r2SCAN meta-GGA predicts that the (100) K₂(OH)Br surface (P2₁/m) (H-terminated, with Br beneath) has a tensile surface stress averaged over directions of 0.0 N/m. r2SCAN meta-GGA gives the (010) K₂H₇P₃O₉ surface (P-1) (H-terminated, with KH beneath) a tensile surface stress averaged over directions of -0.1 N/m. r2SCAN meta-GGA predicts that the (10-11) Bi₂Nb₃S₆ surface (P6₃/mcm) (terminated by S (out of BiS₂), with Nb, half a plane of S, BiS (out of BiS₂) and Nb beneath) has a tensile surface stress averaged over directions of 0.9 N/m. r2SCAN meta-GGA gives the (110) α′-Ag₃In surface (terminated by half a plane of Ag, with AgIn beneath) a tensile surface stress averaged over directions of 1.3 N/m. r2SCAN+rVV10 gives the (001) CuHg₂GaSe₄ surface (I-42m) (terminated by half a plane of Hg, with 2 Se beneath) a tensile surface stress averaged over directions of 0.3 N/m. r2SCAN meta-GGA gives the (001) Ti₆In₂O surface (C2/m) (terminated by half a plane of O, with Ti₃In beneath) a tensile surface stress averaged over directions of 0.6 N/m. r2SCAN meta-GGA gives the (100) surface of K2Mo2O7 (P-1) (ending in O over O) a tensile surface stress averaged over directions of 0.3 N/m. r2SCAN meta-GGA predicts that the (112) MoMn₂B₄ surface (Immm) (B-terminated, with MnB beneath) has a tensile surface stress averaged over directions of 3.9 N/m.